Computed values

compound, space group, method, formation energy [eV per atom]
TiTeF₈, "P2₁/c, monoclinic", r²SCAN+rVV10, -2.94
Y₂Sc₃Ni₃, "Pbcm, orthorhombic", r2SCAN, -0.29
Ba₂GaGe₂, "Cmcm, orthorhombic", r2SCAN, -0.65
V₃Zn, "Pm3̄n, cubic", r2SCAN, -0.02
TiReO₄, "I4₁md, tetragonal", r²SCAN+U, -2.43
LiFeSiO₄, "C222₁, orthorhombic", r2SCAN, -2.37
MoNi₄P, "P4/nmm, tetragonal", r2SCAN, -0.17
MnAl5, P-62m, r2SCAN, -0.09